- clean Ge(100)-p(2×2) buckled-dimer surface after addition of 12.5 Cl atoms per nm², recoil ejection of GeCl2 from the surface, single 3.313 eV recoil event, entire GeCl$_{2}$ fragment knocked perpendicularly away from the surface, initially held by 2 Ge–Ge bonds with its Ge atom 1.46 Å lower than the highest atom, lateral cell area 1.28 nm², 0 K: r2SCAN molecular dynamics largest slab-atom displacement at the moment the ejected GeCl$_{2}$ comes clear 0.67 Å
- rearranged form of bare β-Ga2O3(010), then modified (O replaced by 2 F: 0.7 per nm²), recoil ejection of GaF from the surface, kick along the outward normal to the group GaF as a whole with ligands that it shared with its neighbours, which has 3 Ga-O and 1 F-Ga bonds to the surface and whose Ga lies 0.53 Å below the highest atom, 1.37 nm² cell at 0 K, one trajectory after a recoil of 16.23 eV: r2SCAN molecular dynamics largest slab-atom displacement at the moment the ejected GaF comes clear 1.45 Å